DFT results

r²SCAN on HSE06 geometries run on 4H-SiC in P63mc, As on Si's site next to a vacancy of Si, 4H polytype, charge -1, spin 1, on the quasi-cubic site of Si and the quasi-cubic site of Si, about C1 symmetry, nucleus: C with 3 Si at 1.80 to 1.81 Å, 3.34 Å from the atom with the most spin (remark: in a test radical the isotropic part was over 25% off the all-electron value) finished: carbon-13 contact hyperfine coupling = 43.6 MHz, ¹³C anisotropic hyperfine parameter b (A∥ = a + 2b) = 9.93 MHz
DD-PBE0 on HSE06 geometries run on carbon in Fd-3m, cubic, O_C, charge -1, spin 1/2, about Cs symmetry, nucleus: C with 4 C at 1.53 to 1.55 Å, 2.32 Å from the atom with the most spin, mean of 2 alike finished: carbon-13 contact hyperfine coupling = 37.3 MHz, ¹³C anisotropic hyperfine parameter b (A∥ = a + 2b) = 3.39 MHz, atomic spin population (Voronoi partitioning) = 0.030 electrons